We ran PBEsol on an isolated Ru adatom on Rh(111) under 3% biaxial tensile strain (remark: functionals disagree on its spin) and found that its distance to the nearest Rh atom (at its lowest site) is 2.32 Å, its height above the clean surface's outermost atom (at its lowest site) is 1.42 Å, its Bader charge (at its lowest site) is 0.17 e, its magnitude of its Hirshfeld spin moment (at its lowest site) is 0.00 μB and its energy in the hcp hollow less that in the fcc hollow is -0.237 eV.